Calculated properties

crystal  space group  case  functional  remark  result
wurtzite-type GaN with scandium substituted on 25% of the cation sites  -  (0001) film at +2% biaxial strain, one quasi-random Ga36Sc12N48 cell, single domain  DFT-r2SCAN  the same calculation in r2SCAN+rVV10 missed its lab check  d33,f along the film normal 8.67 pm/V
polar orthorhombic (Pca21) Hf0.5Zr0.5O2 with Y on 3.12% of the cation sites and Ta on 3.12% of the cation sites  -  stress-free, one quasi-random Hf15Zr15YTaO64 cell  DFT (LDA)  -  average clamped static dielectric constant 23.0; static dielectric tensor component ε_11 at fixed strain, with 1 along the long axis a 20.3; ε_b at fixed strain (static) 25.3; ε_33^S (static, polar axis c) 23.2
C  Fd-3m, No. 227  Y_C defect, neutral, 1 unpaired electron  DFT-HSE06  from a small supercell, whose images affect the defect strongly; rough, as an atom is too loosely held to be harmonic  k_stretch(Y–C) for the nearest C 24.8 eV/Å²; Y–C stretching force constant for the 2nd nearest C atom 28.5 eV/Å²; Y–C bond-stretching force constant k (3rd–4th closest C atoms) 24.9 eV/Å²
pseudomorphic W on Rh(111)  -  2 monolayers  r2SCAN+rVV10  the slab's magnetism may be an artefact  WF 5.58 eV; shortest distance between the first layer and substrate Rh atoms 2.66 angstrom; Bader atomic charge averaged over the first layer 0.36 e; absolute Hirshfeld spin moment per atom of the top layer 0.00 Bohr magnetons; surface d-band center vs. E_F, top layer 0.14 eV
non-crystalline In–Ga–Zn oxide with [In]:[Ga]:[Zn] = 5:1:6  -  In atom (bonded to 5 O and 1 H; to 6 O without the defect; 1.84 Å from the defect) at an O vacancy holding one H (charge -1; as H on metal; the missing O was bonded to 1 In and 3 Zn; nearest metals Zn at 1.6 Å, Zn at 1.8 Å, In at 2.0 Å, Zn at 2.2 Å and Zn at 3.1 Å)  LAK on r2SCAN geometries  such values missed their lab check, which had only other elements; a learned potential made the glass; it may ionize in a larger cell; metals trap two of the electrons, and in HSE06 such forms are almost never as stable as charge +1  C_Q (e²qQ/h) of ¹¹⁵In 115 MHz
SiI2 adsorbed on Ni-terminated δ-Ni2Si(100) (axes b < a < c)  -  -  rev-vdW-DF2  this method missed its lab check; a bond is so stretched that an adsorbate may be little more than its pieces  energy of adsorption (negative = exothermic) -3.64 eV; E_f [HI(g)/SiH4(g)/H2(g) reference] -3.72 eV
zinc-blende GeSi  -  F_i defect  DFT-r2SCAN  -  fluorine Bader net charge at a total defect charge of +1 -0.90 e; fluorine Bader net charge at a total defect charge of -1 -0.91 e
glassy Ga2O3  -  Ga atom (neighbours O at 1.87, 1.92 and 1.94 Å; nearest metal Ga at 2.88 Å; 1.91 Å from the defect) with the most spin in its sphere at an O vacancy (charge +1; the missing O was bonded to 2 Ga; nearest metals Ga at 1.7 Å, Ga at 1.9 Å, Ga at 3.0 Å, Ga at 3.5 Å and Ga at 3.6 Å)  HSE06 on r2SCAN geometries  a learned potential made the glass; this form is never the stable one in HSE06  s contribution to the local spin moment in the PAW sphere 0.156 electrons; p spin population ρ_p inside the atom's PAW sphere 0.122 electrons; d spin density integrated over the atom's PAW sphere 0.004 electrons
glassy InGaZnO4  -  O atom (bonded to 2 Ga and 1 Zn; 3.32 Å from the defect) at an O vacancy (charge +2; the missing O was bonded to 1 Ga and 2 Zn; nearest metals Zn at 2.3 Å, Zn at 3.0 Å, Ga at 3.4 Å, Zn at 3.5 Å and Ga at 3.6 Å)  DFT-r2SCAN  such values missed their lab check; a learned potential made the glass; includes a lasting rearrangement of the glass  ¹⁷O quadrupolar coupling constant C_Q 4.80 MHz; asymmetry parameter η of the electric field gradient tensor 0.55
initially bare (110)-oriented rutile TiO2 after replacement of 0.9 × 10¹⁴ O atoms/cm² with 2 Br per atom removed  -  reaction O(surface) + Br2(g) → 2 Br(surface) + 1/2 O2(g), 1.15 nm² cell  rev-vdW-DF2//r2SCAN+rVV10  not checked against measurements; a rebuilt layer, which a real surface needn't reach; sensitive to the slab's thickness  mean reaction energy between zero coverage and this coverage 0.39 eV
aqueous cleavage of the Zn-O bond of Zn(OH)(H2O)2-OZn(OH)(H2O)2 (a cluster model of an oxide of In, Ga, Zn or Sn, such as IGZO or ITO) by HF2⁻ with NH4⁺  -  3 further explicit waters, etchant at 1 mol/L, its parts already together, a path on which the metal first binds the new group  LC-ωPBE-D3(BJ)/SMD//B3LYP-D4  this method missed its lab check; the change with temperature is unreliable; the metal has fewer neighbors than in many solids, so may react far more easily than its film; the metal may hold too few waters; ωB97M-V's barriers on metals are below measured ones; forms with a further bridge, which can be much lower, were left out  log10(k_Eyring/s⁻¹) per bond at 80 °C with 1 mol/L pre-associated etchant 7.3
gas-phase dissociative electron attachment e⁻ + WPhF5 → WF5 + Ph⁻  -  -  r2SCAN-D4//ωB97X-D3(BJ)  not checked against measurements  thermochemical onset at 0 K 1.78 eV